{"formula": "the gas-phase reaction CH3CH2N(CH3)CH3 → CH3CH2NCH3 + CH3", "xc": "optB88-vdW//PBE0-D3(BJ)", "remark": "not checked against measurements", "reaction enthalpy ΔrH at T = 298 K [kJ mol⁻¹]": 308.7}
{"formula": "layered hexagonal (held flat) AlN with Zn on 12.5% of the cation sites and Sn on 12.5% of the cation sites", "case": "stress-free, one quasi-random Al36Zn6Sn6N48 cell", "xc": "DFT-LDA", "remark": "not checked against measurements", "energy difference from the wurtzite phase, E − E_wurtzite [meV per formula unit]": 247.6}
{"formula": "monoclinic zirconium oxide", "sg": "P2_1/c, no. 14", "case": "Zn atom occupying a Zr lattice site (ZnZr), charge -1, spin 1/2, about C1 symmetry, nucleus: O with 2 Zr at 2.08 to 2.13 Å and 1 O at 2.39 Å, with the most spin", "xc": "HSE06 hybrid DFT", "remark": "this charge is never the stable one", "¹⁷O principal hyperfine coupling constant (smallest in magnitude) [MHz]": 71.9, "¹⁷O principal hyperfine coupling constant (middle by magnitude) [MHz]": 73.9, "largest-magnitude principal value of the ¹⁷O hyperfine tensor [MHz]": -275, "core spin-polarisation contribution to A_iso(¹⁷O) [MHz]": 99.9}
{"formula": "interstitial H in amorphous In-Ti oxide (In:Ti = 5:1)", "case": "155-atom sample no. 4", "xc": "HISS", "remark": "a learned potential made the glass; the activation energy is too high, to judge by measurements on In-Ga-Zn oxides", "long-range migration enthalpy Em from the ground-state site, q = +1 [eV]": 1.14}
{"formula": "non-crystalline In–Ga–Zn oxide with [In]:[Ga]:[Zn] = 1:4:1", "case": "O atom (bonded to 2 Ga and 1 Zn at 1.81 to 2.07 Å), quenched, defect-free, sample ID 3", "xc": "r2SCAN meta-GGA", "remark": "such values missed their lab check; a learned potential made the glass", "oxygen-17 quadrupolar coupling C_Q [MHz]": 6.06, "EFG asymmetry parameter η": 0.20}
{"formula": "Si_2Ge≡Ge• dangling bond with added Cl, near the SiO2/relaxed Si0.5Ge0.5(001) interface", "case": "Si0.5Ge0.5 side of interface 1, d = 1.4 Å", "xc": "HISS", "remark": "one site in one model; the site was built around H, so may be tight; a lower structure may be missing; not checked against measurements", "energy required to remove the Cl atom to a free neutral atom at fixed defect charge 0 [eV]": 2.86, "binding energy relative to an isolated Cl atom (positive if bound) with the Fermi level at the valence band maximum of Si0.5Ge0.5 [eV]": 2.72, "binding energy relative to an isolated Cl atom with the Fermi level at midgap of Si0.5Ge0.5 (positive = bound) [eV]": 2.86, "binding energy relative to an isolated Cl atom with the Fermi level at the conduction band minimum of Si0.5Ge0.5 (positive = bound) [eV]": 2.57}
{"formula": "bare MgO(100)", "case": "F atom (in F5W; bonded to W; one of 2 alike) of the adsorbed product of the step WF6 → WF5* + F*, coverage 0.71 per nm²", "xc": "PBEsol ΔSCF on r2SCAN+rVV10 geometries", "remark": "its lab check passed, but had no case like this; the product may have lower forms", "EB(F 1s) (adsorbate-free surface E_vac = 0, calibrated to one experimental line) [eV]": 688.97}
{"formula": "reaction cyclo[C(CHCH2)CHCHCHCH]* → cyclo[C(CCH2)CHCHCHCH]* + H* on Ru/Si-terminated CsCl-type RuSi(110) precovered with 14.4 Si per nm²", "case": "0.97 nm² surface supercell", "xc": "harmonic transition-state theory on r2SCAN+rVV10//rev-vdW-DF2", "remark": "the same calculation in rev-vdW-DF2 missed its lab check on clean surfaces' barriers; the surface itself rearranges; the barrier may be too high, as the path starts above the reactants' lowest state; the layer rearranges into a higher form than its reference, and a lower one may exist", "log10(k_rev/s⁻¹) at 300 °C, per site at unit coverages": 1.2}
{"formula": "vacant Si site near the interface between a SiO2 overlayer and Si0.75Ge0.25(110) constrained to the in-plane lattice of Si", "case": "distance into Si0.75Ge0.25 from interface 1: 0.8 Å, first coordination shell of 1 O and 3 Si", "xc": "HSE06 hybrid DFT", "remark": "one site in one model; includes a wider rearrangement of the stack; a charge may be bound only by the small cell; this method missed its lab check; includes rebonding", "vertical trap level above EV of Si0.75Ge0.25, charge state -1 → 0 [eV]": 0.12, "ionic relaxation energy in charge state 0 after a vertical transition from charge state -1 [eV]": 0.44, "configuration-coordinate difference ΔQ between the 0 and -1 charge states [amu^½ Å]": 12.0}
{"formula": "transition state in the aqueous cleavage of the Si-O bond of SiH(CH3)2-OSiH3 (a cluster model of a silylated oxide or low-k film) by water", "case": "3 further explicit waters, in pure water, direct path with no adduct; at this point: Si-O forms, Si-O breaks and 4 H transfers", "xc": "ωB97M-V/SMD//B3LYP-D4", "WBI of the Si–O bond to the leaving group": 0.37, "IAO partial charge of the central Si [e]": 1.35, "IAO charge on the leaving O [e]": -1.01, "WBI of the forming Si–O bond": 0.50}
{"formula": "O monomer on Mg(0001)", "xc": "transition-state theory on RPBE with r2SCAN+rVV10's prefactor", "remark": "the same calculation in r2SCAN+rVV10 missed its lab check on barriers", "hopping rate per path in the easiest direction at 25 °C [s⁻¹]": 2.7, "hopping rate per path in the easiest direction at 100 °C [s⁻¹]": 970, "hopping rate per path in the easiest direction at 250 °C [s⁻¹]": 800000, "hopping rate per path in the easiest direction at 400 °C [s⁻¹]": 3.3e+07}
{"formula": "6-atom Ta cluster on bare CoSi2(111), ending in a Si-Co-Si trilayer", "case": "putative global minimum, unreacted with the surface", "xc": "r2SCAN+rVV10", "remark": "this method missed its lab check; a much lower form may have been missed; a larger cell may hold a lower, longer shape; rests on an intact structure that is metastable against reacting with the surface; the program warned about an electronic state; the heaped form may be barely stable, or a saddle", "binding energy relative to separate adsorbed clusters of 3 and 3 atoms (positive if bound) [eV]": -0.60}
{"formula": "rhombohedral lanthanum aluminum oxide", "case": "Nb atom occupying an Al lattice site (NbAl)", "xc": "DD-RSH-CAM", "r_min(Nb–O), charge state q = -1 [Å]": 2.10, "magnitude of the Nb displacement from its lattice site for defect charge -1 [Å]": 0.00}
{"formula": "pristine bixbyite In2O3(111)", "case": "etch step CF3I(g) → CF3 (on 1 O) + I (on 3 In) (CF3I breaking its C-I bond), 1.78 nm² supercell", "xc": "HSE06-D3(BJ)//r2SCAN+rVV10", "theoretical thin-slab bandgap (before the etch step, surface states included) [eV]": 2.35, "highest occupied orbital energy of the initial slab on the absolute vacuum scale [eV]": -7.22, "energy of the lowest unoccupied state of the initial slab, referenced to vacuum [eV]": -4.87, "theoretical transition-state bandgap of the thin slab with surface states [eV]": 2.20, "theoretical bandgap of the thin slab with surface states in the adsorbed-product configuration [eV]": 2.40}
{"formula": "a free-standing (100) film of 6 cation layers cut from polar orthorhombic (Pca21) HfO2", "case": "polar axis c, 1×2 cell, bare, doped with 2 In for Hf and 1 O vacancy per 51 Å² cell, dopants in the middle layers", "xc": "one-shot HSE06 on r2SCAN+rVV10 orbitals and geometries", "remark": "not checked against measurements; the doped film is only metastable; includes a rearrangement of a face", "ΔE_sol per In, C-type In2O3 → m-HfO2 [eV per In]": 0.842}
{"formula": "initially clean cubic TaN(100) after adsorption of 5.2 O atoms per nm²", "case": "surface unit cell of 0.77 nm²", "xc": "r2SCAN+rVV10", "remark": "a rebuilt layer, which a real surface needn't reach; the starting surface has a lower form", "Φ [eV]": 4.49}
{"formula": "single Co adatom on one pseudomorphic layer of Rh grown on Ir(111)", "xc": "RPBE", "remark": "not checked against measurements; the added element's arrangement is assumed", "minimum activation energy for surface diffusion by hopping [eV]": 0.181}
{"formula": "I adsorbed on clean Rh(100), coverage 10.5 nm⁻²", "case": "removal of one surface atom as RhI4(g), surface unit cell of 1.15 nm²", "xc": "rev-vdW-DF2//r2SCAN+rVV10", "remark": "not checked against measurements; a rebuilt layer, which a real surface needn't reach; an upper bound; r2SCAN+rVV10's magnetism here may be an artefact", "energy required for removal at the least strongly held site found, any ligands being taken from the surface [eV]": 2.52}
{"formula": "protolysis reaction RhCl3(g) + CH3CH(CH3)OH(g) → Rh(CH3CH(CH3)O)Cl2(g) + HCl(g)", "xc": "r2SCAN-D4//ωB97X-D3(BJ)", "remark": "the same calculation in ωB97M-V missed its lab check on transition metals' reaction enthalpies; a ground state's spin is unsure", "enthalpy change of the reaction at 298 K [kJ mol⁻¹]": -10.6}
{"formula": "WC (tungsten monocarbide)", "sg": "P-6m2, no. 187", "case": "WC structure, strained along the (0001) normal, in-plane lattice vectors fixed", "xc": "DFT (PBEsol)", "remark": "past the first instability in r2SCAN", "true stress at 15% tensile strain [GPa]": 92.0, "true stress at 18% tensile strain [GPa]": 100.5, "true stress at 21% tensile strain [GPa]": 106.1, "true stress at 24% tensile strain [GPa]": 109.1, "true stress at 27% tensile strain [GPa]": 110.0, "true stress at 30% tensile strain [GPa]": 109.6}
{"formula": "oxidation by aqueous ClO⁻ of the Si-Si bond at a (100)-like SiH(OH)-Si edge site of the H-terminated Si10 cage model of silicon", "case": "1 M etchant, +3 explicit H2O, multi-step oxidation", "xc": "ωB97M-V/SMD//B3LYP-D4", "remark": "this method missed its lab check", "electronic energy of the pre-reaction complex with respect to the separated reactants [kJ mol⁻¹]": -54.4, "electronic energy of the first transition state (Si-O bond formation) relative to the separated reactants [kJ mol⁻¹]": -37.7, "electronic energy ΔE of the addition intermediate referenced to the free reactants [kJ mol⁻¹]": -57.5, "electronic energy of the second transition state relative to the separated reactants (Si-O forms, Si-Si breaks and O-Cl breaks) [kJ/mol]": -38.3, "electronic energy of the post-reaction complex with respect to the separated reactants [kJ mol⁻¹]": -542.0}
{"formula": "atomic nitrogen on η2-CuAl(001) with Al/Cu termination, b < c < a axis convention", "case": "1.23 nm² surface supercell", "xc": "r2SCAN+rVV10//rev-vdW-DF2", "remark": "not checked against measurements; the surface itself rearranges; lies above a mixture of thinner and denser layers in rev-vdW-DF2", "integral formation energy per adsorbate at 2.4 nm⁻², referred to gaseous N2 [eV]": -0.68, "integral formation energy per adsorbate at 4.1 nm⁻², referred to gaseous N2 [eV]": -0.73, "integral formation energy per adsorbate at 6.5 nm⁻², referred to gaseous N2 [eV]": -0.84}
{"formula": "hydroxylated β-Ga2O3(010) surface (5.8 terminal OH nm⁻², 5.8 bridging OH nm⁻²)", "case": "reaction O-H* + Ta(NMe2)5 → O-Ta(NMe2)4* + HNMe2 (first ligand exchange), surface cell area 1.37 nm²", "xc": "ωB97M-V//r2SCAN+rVV10", "remark": "not checked against measurements", "precursor-state adsorption energy before reaction (negative = bound) [eV]": -1.19, "reaction energy ΔE, separated reactants → separated products, at the most favorable site found [eV]": -1.62}
{"formula": "zinc-blende gallium(III) arsenide", "case": "Be–vacancy complex (BeGa–VAs), total spin moment of 0 μB in the +2 charge state and 1 μB in the +1 charge state", "xc": "DD-r2SCAN", "remark": "one charge is never the lowest (negative U); such values missed their lab check", "emission bandwidth at 0 K for electron capture by a center of charge +2 [eV]": 0.13}
{"formula": "α-In2Se3-prototype monolayer AlGaSeTe2 (top to bottom Te-Ga-Se-Al-Te)", "case": "centred-middle-anion AbCaB stacking, both metals sixfold, relaxed cell, referenced to the polar form with its fourfold metal below", "xc": "DFT-LDA", "remark": "not checked against measurements; the gap closes away from the polar form, so it's sensitive to the k-mesh; the polar form is unstable", "E − E_polar [meV per 5-atom cell]": 88.48}
{"formula": "the reaction HCHO* → HCO* + H* on Al-terminated Ni2Al3(10-11)", "xc": "rev-vdW-DF2", "remark": "not checked against measurements", "surface reaction energy ΔE, each adsorbate in its own cell [eV]": -0.25}
{"formula": "bare TiN(100) surface", "case": "ordered monolayer of the sulfonic acid C18H38O3S (R-SO3H → RSO3* + ½ H2, R = octadecyl), 3.74 molecules/nm², 1 per cell", "xc": "rev-vdW-DF2", "N_gauche in the tails [per cell]": 0, "mean number of surface anchoring bonds [per molecule]": 2, "average O–Ti bond length (molecule–surface) [Å]": 2.08}
{"formula": "elementary step CHCHCHCHCHO* + * → CHCHCHCHCO* + H* on Pt(111)", "xc": "rev-vdW-DF2", "carbon-hydrogen distance in the activated complex (bond being broken) [Å]": 1.45, "TS imaginary mode frequency with a frozen slab (absolute value) [cm-1]": 521, "q_Bader(ads) at the TS [e]": -0.06, "zero-point energy contribution to the forward activation barrier [eV]": -0.15}
{"formula": "HfO2", "sg": "Pca21", "case": "Zr on Hf's site, charge -1, spin 1/2, about C1 symmetry, nucleus: Hf with 7 O at 2.06 to 2.22 Å, 3.51 Å from the atom with the most spin", "xc": "HSE06 hybrid DFT", "remark": "hardly checked against measurements for such a metal; the electron may be partly the host's own; the isotropic part lacks core polarization", "¹⁷⁷Hf HFC principal value Aii (lowest in magnitude) [MHz]": 23.4, "principal component of A(¹⁷⁷Hf) with the second-largest magnitude [MHz]": 25.2, "¹⁷⁷Hf HFC principal value Aii (greatest in magnitude) [MHz]": 25.9}
{"formula": "wurtzite zinc(II) oxide", "case": "Ag–N complex (AgZn–NO), charge -1, spin 1/2, about C3v symmetry, nucleus: Ag with 1 N at 2.14 Å and 3 O at 2.25 to 2.26 Å, part of the defect, 2.14 Å from the atom with the most spin", "xc": "DD-PBE0 on HSE06 geometries", "remark": "transition-metal guests' couplings missed their lab check; the orbital term is left out, and may be large", "a_iso(¹⁰⁷Ag) [MHz]": -25.9, "¹⁰⁷Ag dipolar hyperfine coupling T (A∥ = a_iso + 2T) [MHz]": -26.1}
{"formula": "zinc-blende ZnS(110) at 1 ML H2S (one per top Zn), a third of it split into SH and H", "case": "Cl atom (in Cl4Hf; bonded to Hf; Cl-Hf 2.34 Å; one of 2 alike) of reacted HfCl4 (turned into Cl4H2HfS (with H2S from the slab, on S and Zn)), at a coverage of 0.82/nm²", "xc": "r2SCAN ΔSCF on r2SCAN+rVV10 geometries", "remark": "not checked against measurements; the surface is metastable, as it has a lower form; other products may be lower", "chemical shift ΔEb of the chlorine 2p3/2 binding energy relative to chlorine bonded to hafnium in HfCl4 vapour [eV]": -2.53, "initial-state term of ΔEB(Cl 2p3/2) relative to Cl attached to Hf in HfCl4 gas [eV]": -1.31, "final-state term of ΔBE(Cl 2p3/2) vs. gas-phase HfCl4 (reference Cl bonded to Hf) [eV]": -1.22}
{"formula": "ZyALD (CpZr(NMe2)3) on clean Pd(111)", "case": "molecularly adsorbed at 0.95 per nm²", "xc": "rev-vdW-DF2", "closest bonding distance of adsorbate N to surface Pd [Å]": 2.18}